DFT results

Pd₇Te₂(011̄2) slab (R3̄, #148) / r2SCAN meta-GGA (remark: on (01−12), next to Pd) / barrier to splitting gaseous CH4 in r2SCAN 0.71 eV / barrier to splitting adsorbed CH4 in r2SCAN 0.91 eV / transition-state energy for splitting CH4 in r2SCAN 0.71 eV / energy of CH4's fragments side by side in r2SCAN 0.35 eV
SrCaSi(001) slab (Pnma, #62) / r2SCAN meta-GGA (remark: on (001), C next to Ca and Sr, H to Ca, Si and Sr) / barrier to splitting gaseous CH4 in r2SCAN 0.81 eV / barrier to splitting adsorbed CH4 in r2SCAN 0.94 eV / transition-state energy for splitting CH4 in r2SCAN 0.81 eV
CaZn₂N₂(011̄1) slab (P3̄m1, #164) / r2SCAN meta-GGA (remark: on (01−11), C next to Ca, H to Ca and N) / barrier to splitting gaseous CH4 in r2SCAN 0.80 eV / barrier to splitting adsorbed CH4 in r2SCAN 0.93 eV / transition-state energy for splitting CH4 in r2SCAN 0.80 eV
W₂N(0001) slab (P6₃/mmc, #194) / r2SCAN meta-GGA (remark: on (0001), next to W) / barrier to splitting gaseous CH4 in r2SCAN 1.2 eV / energy of CH4's fragments side by side in r2SCAN -0.32 eV / transition-state energy for splitting CH4 in r2SCAN 1.20 eV
Mg2IrCu3 (R-3m), (10-11) surface / r2SCAN meta-GGA (remark: on (10−11), next to Cu) / barrier to splitting gaseous CH4 in r2SCAN 1.02 eV / barrier to splitting adsorbed CH4 in r2SCAN 1.15 eV / transition-state energy for splitting CH4 in r2SCAN 1.02 eV
Zr₄N₅(201) slab (C2/m, #12) / r2SCAN meta-GGA (remark: on (201), C next to Zr, H to N and Zr) / barrier to splitting gaseous CH4 in r2SCAN 1.12 eV / barrier to splitting adsorbed CH4 in r2SCAN 1.31 eV / transition-state energy for splitting CH4 in r2SCAN 1.12 eV
Al₂VO₄(110) slab (P4₁22, #91) / r2SCAN meta-GGA (remark: on (110), C next to V, H to Al and V) / barrier to splitting gaseous CH4 in r2SCAN 0.87 eV / barrier to splitting adsorbed CH4 in r2SCAN 1.13 eV / transition-state energy for splitting CH4 in r2SCAN 0.87 eV
Cr₃Nb₉S₁₆(0001) slab (P3̄m1, #164) / r2SCAN meta-GGA (remark: on (0001), next to Nb) / barrier to splitting gaseous CH4 in r2SCAN 0.25 eV / barrier to splitting adsorbed CH4 in r2SCAN 0.68 eV / transition-state energy for splitting CH4 in r2SCAN 0.25 eV / energy of CH4's fragments side by side in r2SCAN -0.49 eV